Computed values

Tantalum replacing titanium (TaTi) (site 3 of 3) in Ti3PtSi4 (No. 6) (substituted fraction x = 1/12) was studied in HSE06 (remark: doubtful: it includes the strain energy of another functional's geometry), where its ΔE_sub equals 0.65 eV.
Within HSE06+D3(BJ), antimony replacing sulfur (SbS) (site 2 of 3) in indium sulfide (No. 1) (substituted fraction x = 1/21) is found to have a calculated energy separation between the highest filled and lowest empty states of 0.745 eV, a total magnetic moment per cell of 1 Bohr magnetons and a largest atomic spin magnetic moment of 0.311 Bohr magnetons.
A (001)-oriented surface of SrCoGe2O6 (No. 15) (10.5 Å thick layer) was studied in PBEsol, where its electron affinity χ equals 3.79 eV.
Within PBEsol, a neutral Nb vacancy (site 1 of 2) in Nb3CN2 (Immm) (30-atom cell, from the pure elements) is found to have a formation energy of 1.86 eV.
The (10-10) surface of Ni2Zn2Ge (P-3m1) (13.6 Å film) was studied in PBEsol, where its work function equals 4.47 eV.
Within HSE06+BSE, barium orthostannate (No. 40) is found to have a n at 589 nm including e–h interaction of 1.980.
Within TM, the (001) surface of Al5Se8 (F-43m) (10.4 Å film) is found to have a density of states N(E) averaged over approximately E_F ± 0.2 eV of 0.282 states/eV per atom.
LaTaN2O (Pmc21) was studied in rev-vdW-DF2, where its calculated band gap equals 1.25 eV. Experimentally, LaTaN2O (perovskite) has an optical gap of 2.0 eV (powder, 298 K, diffuse reflectance onset).
V3Mo3Si2 (R32) was studied in PBEsol, where its density of states N(E) averaged over approximately E_F ± 0.2 eV equals 0.411 states/eV per atom.
The neutral zinc vacancy (VZn) (4-fold site) in CdSn3Zn2O6 (No. 6) (24-atom supercell) was studied in GW (G₀W₀@PBEsol), where its calculated max. energy gap near E_F equals 1.236 eV and its calculated energy separation between the highest filled and lowest empty states equals 1.236 eV.
A nanosheet of CuTeSeCl (No. 14) (3-layer) was studied in MS1, where its electron affinity χ equals 4.08 eV.
Within WC, copper(II) tantalate (No. 71) (remark: doubtful: the moment doesn't fit the electron count, so bands are partly filled on this k-mesh) is found to have a largest atomic spin magnetic moment of 0.549 Bohr magnetons.